DFT results

Compound; System; Method; Remark; Activation free energy at 25 °C (largest rise from the reactants or any earlier minimum) [kJ mol⁻¹]; log10 of the Eyring rate constant per bond (s⁻¹) at 25 °C and 1 M etchant
aqueous cleavage of the Si-Si bond of SiH(NH2)2-SiH3 (a cluster model of silicon-rich nitride) by F⁻; with 3 extra explicit water molecules and 1 M etchant, via an associative route; r²SCAN-D4/SMD//B3LYP-D4; this method missed its lab check; 50.7; 3.9